Simulation summary

Task: estimate the HSE06 on r2SCAN geometries result for an O atom (bonded to 1 In, 1 Ga and 1 Zn; 3.12 Å from the defect) at an O vacancy (charge +2; the missing O was bonded to 3 In and 1 Ga; nearest metals In at 2.1 Å, Ga at 2.3 Å, In at 2.5 Å, In at 3.0 Å and Ga at 3.3 Å) in glassy InGaZnO4 (remark: such values missed their lab check; a learned potential made the glass; includes a lasting rearrangement of the glass).
Answer: C_Q (e²qQ/h) of ¹⁷O 5.66 MHz